Simulation summary

crystal, symmetry, system, theory, remark, result
cubic Sc2O3, Ia-3, "Mg on Sc's site next to Zr on Sc's site, in its lowest form at each charge", DFT-HSE06, the pair may not be bound; not checked against measurements, "change in defect formation energy at -1.5% volumetric strain under hydrostatic deformation, charge state -2, Fermi level at the VBM 95 meV; change in defect formation energy at +1.5% volumetric strain under hydrostatic deformation, charge state -2, Fermi level at the VBM -100 meV; E_f(ε) − E_f(0) for charge state q = -2 with EF at the VBM, biaxial strain ε = -2% in the (001) plane, most favorable orientation 3 meV; E_f(ε) − E_f(0) for charge state q = -2 with EF at the VBM, biaxial strain ε = +2% in the (001) plane, most favorable orientation -340 meV; strain-induced shift in formation energy for the lowest-energy defect orientation, uniaxial stress along [110], -1% strain, q = -2, EF = E_VBM -23 meV; strain-induced shift in formation energy for the lowest-energy defect orientation, uniaxial stress along [110], +1% strain, q = -2, EF = E_VBM -81 meV"
HfZrO4, Pc, "Ta on Hf's site next to interstitial O, an ordered alloy, in its lowest form at each charge", DFT-HSE06, the supercell may bias an open shell's anisotropy; not checked against measurements, "change in defect formation energy at -1.5% volumetric strain under hydrostatic deformation, charge state -2, Fermi level at the VBM 111 meV; change in defect formation energy at +1.5% volumetric strain under hydrostatic deformation, charge state -2, Fermi level at the VBM -117 meV; formation energy at -2% (001) biaxial strain relative to the unstrained crystal, charge state -2, Fermi level at the valence band maximum -136 meV; formation energy at +2% (001) biaxial strain relative to the unstrained crystal, charge state -2, Fermi level at the valence band maximum -25 meV; ΔEf (q = -2, EF = E_VBM) at -1% strain under uniaxial stress along [100] -36 meV; ΔEf (q = -2, EF = E_VBM) at +1% strain under uniaxial stress along [100] 12 meV"
alpha-Al₂O₃, No. 167, "Ge_Al–Oᵢ pair, global-minimum configuration found for each charge state", DFT-HSE06, the pair may not be bound; not checked against measurements, "change in defect formation energy at -1.5% volumetric strain under hydrostatic deformation, charge state +1, Fermi level at the VBM 234 meV; change in defect formation energy at +1.5% volumetric strain under hydrostatic deformation, charge state +1, Fermi level at the VBM -226 meV; formation energy at +2% (001) biaxial strain relative to the unstrained crystal, charge state +1, Fermi level at the valence band maximum -374 meV; strain-induced shift in formation energy for the lowest-energy defect orientation, uniaxial stress along [100], -1% strain, q = +1, EF = E_VBM 68 meV; strain-induced shift in formation energy for the lowest-energy defect orientation, uniaxial stress along [100], +1% strain, q = +1, EF = E_VBM -87 meV"
alpha-Ge, -, "Al_Ge–V_Ge pair, global-minimum configuration found for each charge state", DFT-HSE06, -, "change in defect formation energy at -1.5% volumetric strain under hydrostatic deformation, charge state -2, Fermi level at the VBM -194 meV; change in defect formation energy at +1.5% volumetric strain under hydrostatic deformation, charge state -2, Fermi level at the VBM 175 meV; E_f(ε) − E_f(0) for charge state q = -2 with EF at the VBM, biaxial strain ε = -2% in the (001) plane, most favorable orientation -658 meV; E_f(ε) − E_f(0) for charge state q = -2 with EF at the VBM, biaxial strain ε = +2% in the (001) plane, most favorable orientation -137 meV; strain-induced shift in formation energy for the lowest-energy defect orientation, uniaxial stress along [110], -1% strain, q = -2, EF = E_VBM -297 meV; strain-induced shift in formation energy for the lowest-energy defect orientation, uniaxial stress along [110], +1% strain, q = -2, EF = E_VBM -108 meV"
rutile GeO2, P42/mnm, "As on Ge's site next to Si on Ge's site, in its lowest form at each charge", DFT-HSE06, not checked against measurements, "change in defect formation energy at -1.5% volumetric strain under hydrostatic deformation, charge state +1, Fermi level at the VBM -125 meV; change in defect formation energy at +1.5% volumetric strain under hydrostatic deformation, charge state +1, Fermi level at the VBM 115 meV; formation energy at -2% (001) biaxial strain relative to the unstrained crystal, charge state +1, Fermi level at the valence band maximum -178 meV; formation energy at +2% (001) biaxial strain relative to the unstrained crystal, charge state +1, Fermi level at the valence band maximum 68 meV; ΔEf (q = +1, EF = E_VBM) at -1% strain under uniaxial stress along [100] -24 meV; ΔEf (q = +1, EF = E_VBM) at +1% strain under uniaxial stress along [100] 11 meV"
cubic Y2O3, Ia-3, "Hf on Y's site next to a vacancy of O, in its lowest form at each charge", DFT-HSE06, not checked against measurements, "change in defect formation energy at -1.5% volumetric strain under hydrostatic deformation, charge state -1, Fermi level at the VBM -2 meV; change in defect formation energy at +1.5% volumetric strain under hydrostatic deformation, charge state -1, Fermi level at the VBM -5 meV; E_f(ε) − E_f(0) for charge state q = -1 with EF at the VBM, biaxial strain ε = -2% in the (001) plane, most favorable orientation -56 meV; E_f(ε) − E_f(0) for charge state q = -1 with EF at the VBM, biaxial strain ε = +2% in the (001) plane, most favorable orientation -83 meV; strain-induced shift in formation energy for the lowest-energy defect orientation, uniaxial stress along [110], -1% strain, q = -1, EF = E_VBM -45 meV; strain-induced shift in formation energy for the lowest-energy defect orientation, uniaxial stress along [110], +1% strain, q = -1, EF = E_VBM -41 meV"
wurtzite AlN, -, "Sc_Al–Y_Al pair, global-minimum configuration found for each charge state", DFT-HSE06, not checked against measurements, "change in defect formation energy at -1.5% volumetric strain under hydrostatic deformation, charge state 0 386 meV; change in defect formation energy at +1.5% volumetric strain under hydrostatic deformation, charge state 0 -376 meV; strain-induced shift in formation energy under -2% in-plane biaxial strain on (001), charge state q = 0 966 meV; strain-induced shift in formation energy under +2% in-plane biaxial strain on (001), charge state q = 0 -994 meV; formation energy at -1% strain under [100] uniaxial stress relative to the unstrained crystal, charge state 0, energetically most favourable orientation 168 meV; formation energy at +1% strain under [100] uniaxial stress relative to the unstrained crystal, charge state 0, energetically most favourable orientation -184 meV"
monoclinic HfO2, P21/c, "Ca on Hf's site next to W on Hf's site, in its lowest form at each charge", DFT-HSE06, not checked against measurements, "change in defect formation energy at -1.5% volumetric strain under hydrostatic deformation, charge state 0 26 meV; change in defect formation energy at +1.5% volumetric strain under hydrostatic deformation, charge state 0 -45 meV; strain-induced shift in formation energy under -2% in-plane biaxial strain on (001), charge state q = 0 57 meV; strain-induced shift in formation energy under +2% in-plane biaxial strain on (001), charge state q = 0 -165 meV; formation energy change ΔE_form of the defect in charge state 0 (uniaxial stress ∥ [100], -1% strain) 26 meV; formation energy change ΔE_form of the defect in charge state 0 (uniaxial stress ∥ [100], +1% strain) -33 meV"
monoclinic ZrO2, P21/c, "Mo on Zr's site, in its lowest form at each charge", DFT-HSE06, the supercell may bias an open shell's anisotropy; not checked against measurements, "change in defect formation energy at -1.5% volumetric strain under hydrostatic deformation, charge state +1, Fermi level at the VBM -97 meV; change in defect formation energy at +1.5% volumetric strain under hydrostatic deformation, charge state +1, Fermi level at the VBM 83 meV; formation energy at -2% (001) biaxial strain relative to the unstrained crystal, charge state +1, Fermi level at the valence band maximum -332 meV; formation energy at +2% (001) biaxial strain relative to the unstrained crystal, charge state +1, Fermi level at the valence band maximum 215 meV; ΔEf (q = +1, EF = E_VBM) at -1% strain under uniaxial stress along [100] -64 meV; ΔEf (q = +1, EF = E_VBM) at +1% strain under uniaxial stress along [100] 62 meV"
body-centered cubic Nb, -, P_Nb, DFT-PBEsol, this method makes the host too soft in shear; this method missed its lab check, "ΔE^f (hydrostatic, ΔV/V0 = -1.5%) -122 meV; ΔE^f (hydrostatic, ΔV/V0 = +1.5%) 116 meV; change in defect formation energy at -2% biaxial strain in the (110) plane -102 meV; change in defect formation energy at +2% biaxial strain in the (110) plane 68 meV; change in defect formation energy at -1% strain under uniaxial stress along [100] -31 meV; change in defect formation energy at +1% strain under uniaxial stress along [100] 18 meV"
4H-SiC, -, "Be_Si–Mg_Si pair, global-minimum configuration found for each charge state", DFT-HSE06, not checked against measurements, "change in defect formation energy at -1.5% volumetric strain under hydrostatic deformation, charge state 0 120 meV; change in defect formation energy at +1.5% volumetric strain under hydrostatic deformation, charge state 0 -132 meV; strain-induced shift in formation energy under +2% in-plane biaxial strain on (001), charge state q = 0 -313 meV; formation energy at -1% strain under [100] uniaxial stress relative to the unstrained crystal, charge state 0, energetically most favourable orientation -62 meV; formation energy at +1% strain under [100] uniaxial stress relative to the unstrained crystal, charge state 0, energetically most favourable orientation -115 meV"
sinoite (Si₂N₂O), -, "B_Si–N_O pair, global-minimum configuration found for each charge state", DFT-HSE06, the supercell may bias an open shell's anisotropy; not checked against measurements, "change in defect formation energy at -1.5% volumetric strain under hydrostatic deformation, charge state 0 -77 meV; change in defect formation energy at +1.5% volumetric strain under hydrostatic deformation, charge state 0 84 meV; strain-induced shift in formation energy under -2% in-plane biaxial strain on (001), charge state q = 0 -144 meV; strain-induced shift in formation energy under +2% in-plane biaxial strain on (001), charge state q = 0 167 meV; formation energy change ΔE_form of the defect in charge state 0 (uniaxial stress ∥ [100], -1% strain) -32 meV; formation energy change ΔE_form of the defect in charge state 0 (uniaxial stress ∥ [100], +1% strain) 28 meV"
beta-Ga₂O₃, No. 12, "Ca_Ga–F_O pair, global-minimum configuration found for each charge state", DFT-HSE06, the supercell may bias an open shell's anisotropy; not checked against measurements, "change in defect formation energy at -1.5% volumetric strain under hydrostatic deformation, charge state +1, Fermi level at the VBM 232 meV; change in defect formation energy at +1.5% volumetric strain under hydrostatic deformation, charge state +1, Fermi level at the VBM -240 meV; formation energy at +2% (001) biaxial strain relative to the unstrained crystal, charge state +1, Fermi level at the valence band maximum -380 meV; ΔEf (q = +1, EF = E_VBM) at -1% strain under uniaxial stress along [100] 50 meV; ΔEf (q = +1, EF = E_VBM) at +1% strain under uniaxial stress along [100] -48 meV"
cubic Cu₂O (copper oxide), No. 224, "N_O–Zn_Cu pair, global-minimum configuration found for each charge state", DFT-HSE06, not checked against measurements, "change in defect formation energy at -1.5% volumetric strain under hydrostatic deformation, charge state 0 12 meV; change in defect formation energy at +1.5% volumetric strain under hydrostatic deformation, charge state 0 -11 meV; formation energy relative to the unstrained crystal at -2% biaxial strain in the (001) plane, most stable orientation, defect charge 0 5 meV; formation energy relative to the unstrained crystal at +2% biaxial strain in the (001) plane, most stable orientation, defect charge 0 -4 meV; formation energy at -1% strain under [110] uniaxial stress relative to the unstrained crystal, charge state 0, energetically most favourable orientation -1 meV; formation energy at +1% strain under [110] uniaxial stress relative to the unstrained crystal, charge state 0, energetically most favourable orientation -2 meV"
zinc-blende GaP, -, "Pt_Ga, global-minimum configuration found for each charge state", DFT-HSE06, the spin is unsure; not checked against measurements, "change in defect formation energy at -1.5% volumetric strain under hydrostatic deformation, charge state -1, Fermi level at the VBM -28 meV; change in defect formation energy at +1.5% volumetric strain under hydrostatic deformation, charge state -1, Fermi level at the VBM 26 meV; E_f(ε) − E_f(0) for charge state q = -1 with EF at the VBM, biaxial strain ε = -2% in the (001) plane, most favorable orientation -295 meV; E_f(ε) − E_f(0) for charge state q = -1 with EF at the VBM, biaxial strain ε = +2% in the (001) plane, most favorable orientation -397 meV; strain-induced shift in formation energy for the lowest-energy defect orientation, uniaxial stress along [110], -1% strain, q = -1, EF = E_VBM -115 meV; strain-induced shift in formation energy for the lowest-energy defect orientation, uniaxial stress along [110], +1% strain, q = -1, EF = E_VBM -99 meV"
CuAu-I ordered InGaAs2, P-4m2, "Ag on Ga's site, an ordered alloy, in its lowest form at each charge", DFT-HSE06, not checked against measurements, "change in defect formation energy at -1.5% volumetric strain under hydrostatic deformation, charge state -1, Fermi level at the VBM 33 meV; change in defect formation energy at +1.5% volumetric strain under hydrostatic deformation, charge state -1, Fermi level at the VBM -34 meV; formation energy at -2% (001) biaxial strain relative to the unstrained crystal, charge state -1, Fermi level at the valence band maximum 112 meV; formation energy at +2% (001) biaxial strain relative to the unstrained crystal, charge state -1, Fermi level at the valence band maximum -155 meV; change in defect formation energy at -1% strain under uniaxial stress along [100] of the tetragonal cell for charge state -1, Fermi level at the VBM -11 meV; change in defect formation energy at +1% strain under uniaxial stress along [100] of the tetragonal cell for charge state -1, Fermi level at the VBM -64 meV"
rhombohedral AlLaO₃, -, "vanadium incorporated on the Al sublattice, global-minimum configuration found for each charge state", DFT-HSE06, "rough, as the host's stress is far from linear; the supercell may bias an open shell's anisotropy; not checked against measurements", "change in defect formation energy at -1.5% volumetric strain under hydrostatic deformation, charge state +1, Fermi level at the VBM 64 meV; change in defect formation energy at +1.5% volumetric strain under hydrostatic deformation, charge state +1, Fermi level at the VBM -61 meV; formation energy at +2% (001) biaxial strain relative to the unstrained crystal, charge state +1, Fermi level at the valence band maximum -52 meV; strain-induced shift in formation energy for the lowest-energy defect orientation, uniaxial stress along [100], -1% strain, q = +1, EF = E_VBM 78 meV; strain-induced shift in formation energy for the lowest-energy defect orientation, uniaxial stress along [100], +1% strain, q = +1, EF = E_VBM 1 meV"
diamond cubic Si, Fd-3m, "Sb on Si's site next to interstitial N, in its lowest form at each charge", DFT-HSE06, -, "change in defect formation energy at -1.5% volumetric strain under hydrostatic deformation, charge state +2, Fermi level at the VBM 174 meV; change in defect formation energy at +1.5% volumetric strain under hydrostatic deformation, charge state +2, Fermi level at the VBM -168 meV; E_f(ε) − E_f(0) for charge state q = +2 with EF at the VBM, biaxial strain ε = -2% in the (001) plane, most favorable orientation 132 meV; E_f(ε) − E_f(0) for charge state q = +2 with EF at the VBM, biaxial strain ε = +2% in the (001) plane, most favorable orientation -126 meV; strain-induced shift in formation energy for the lowest-energy defect orientation, uniaxial stress along [110], -1% strain, q = +2, EF = E_VBM 63 meV; strain-induced shift in formation energy for the lowest-energy defect orientation, uniaxial stress along [110], +1% strain, q = +2, EF = E_VBM -39 meV"
cubic InP, No. 216, "N_P–V_P pair, global-minimum configuration found for each charge state", DFT-HSE06, -, "change in defect formation energy at -1.5% volumetric strain under hydrostatic deformation, charge state +1, Fermi level at the VBM -220 meV; change in defect formation energy at +1.5% volumetric strain under hydrostatic deformation, charge state +1, Fermi level at the VBM 195 meV; E_f(ε) − E_f(0) for charge state q = +1 with EF at the VBM, biaxial strain ε = -2% in the (001) plane, most favorable orientation -329 meV; E_f(ε) − E_f(0) for charge state q = +1 with EF at the VBM, biaxial strain ε = +2% in the (001) plane, most favorable orientation 242 meV; strain-induced shift in formation energy for the lowest-energy defect orientation, uniaxial stress along [110], -1% strain, q = +1, EF = E_VBM -83 meV; strain-induced shift in formation energy for the lowest-energy defect orientation, uniaxial stress along [110], +1% strain, q = +1, EF = E_VBM 43 meV"
α-quartz SiO₂, No. 154, "Ge_Si–Hᵢ pair, global-minimum configuration found for each charge state", DFT-HSE06, not checked against measurements, "change in defect formation energy at -1.5% volumetric strain under hydrostatic deformation, charge state -1, Fermi level at the VBM 116 meV; change in defect formation energy at +1.5% volumetric strain under hydrostatic deformation, charge state -1, Fermi level at the VBM -112 meV; formation energy at -2% (001) biaxial strain relative to the unstrained crystal, charge state -1, Fermi level at the valence band maximum 342 meV; formation energy at +2% (001) biaxial strain relative to the unstrained crystal, charge state -1, Fermi level at the valence band maximum -325 meV; strain-induced shift in formation energy for the lowest-energy defect orientation, uniaxial stress along [100], -1% strain, q = -1, EF = E_VBM 41 meV; strain-induced shift in formation energy for the lowest-energy defect orientation, uniaxial stress along [100], +1% strain, q = -1, EF = E_VBM -110 meV"
beta-Si3N4, P63/m, "C on N's site next to Ge on Si's site, in its lowest form at each charge", DFT-HSE06, not checked against measurements, "change in defect formation energy at -1.5% volumetric strain under hydrostatic deformation, charge state -1, Fermi level at the VBM 185 meV; change in defect formation energy at +1.5% volumetric strain under hydrostatic deformation, charge state -1, Fermi level at the VBM -182 meV; formation energy at -2% (001) biaxial strain relative to the unstrained crystal, charge state -1, Fermi level at the valence band maximum 317 meV; formation energy at +2% (001) biaxial strain relative to the unstrained crystal, charge state -1, Fermi level at the valence band maximum -323 meV; strain-induced shift in formation energy for the lowest-energy defect orientation, uniaxial stress along [100], -1% strain, q = -1, EF = E_VBM -22 meV; strain-induced shift in formation energy for the lowest-energy defect orientation, uniaxial stress along [100], +1% strain, q = -1, EF = E_VBM -81 meV"
wurtzite GaN, No. 186, "P_N–Liᵢ pair, global-minimum configuration found for each charge state", DFT-HSE06, not checked against measurements, "change in defect formation energy at -1.5% volumetric strain under hydrostatic deformation, charge state +1, Fermi level at the VBM 356 meV; change in defect formation energy at +1.5% volumetric strain under hydrostatic deformation, charge state +1, Fermi level at the VBM -346 meV; formation energy at -2% (001) biaxial strain relative to the unstrained crystal, charge state +1, Fermi level at the valence band maximum 783 meV; formation energy at +2% (001) biaxial strain relative to the unstrained crystal, charge state +1, Fermi level at the valence band maximum -593 meV; strain-induced shift in formation energy for the lowest-energy defect orientation, uniaxial stress along [100], -1% strain, q = +1, EF = E_VBM 164 meV; strain-induced shift in formation energy for the lowest-energy defect orientation, uniaxial stress along [100], +1% strain, q = +1, EF = E_VBM -94 meV"
face-centered cubic Co, -, Hf_Co, RPBE, this method missed its lab check, "ΔE^f (hydrostatic, ΔV/V0 = -1.5%) 170 meV; ΔE^f (hydrostatic, ΔV/V0 = +1.5%) -163 meV; change in defect formation energy at -2% biaxial strain in the (111) plane 337 meV; change in defect formation energy at +2% biaxial strain in the (111) plane -306 meV; change in defect formation energy at -1% strain under uniaxial stress along [100] 30 meV; change in defect formation energy at +1% strain under uniaxial stress along [100] -30 meV"
rutile SnO₂, No. 136, "Ta_Sn–Zn_Sn pair, global-minimum configuration found for each charge state", DFT-HSE06, not checked against measurements, "change in defect formation energy at -1.5% volumetric strain under hydrostatic deformation, charge state -1, Fermi level at the VBM -5 meV; change in defect formation energy at +1.5% volumetric strain under hydrostatic deformation, charge state -1, Fermi level at the VBM 0 meV; formation energy at -2% (001) biaxial strain relative to the unstrained crystal, charge state -1, Fermi level at the valence band maximum 33 meV; formation energy at +2% (001) biaxial strain relative to the unstrained crystal, charge state -1, Fermi level at the valence band maximum -53 meV; strain-induced shift in formation energy for the lowest-energy defect orientation, uniaxial stress along [100], -1% strain, q = -1, EF = E_VBM 6 meV; strain-induced shift in formation energy for the lowest-energy defect orientation, uniaxial stress along [100], +1% strain, q = -1, EF = E_VBM -2 meV"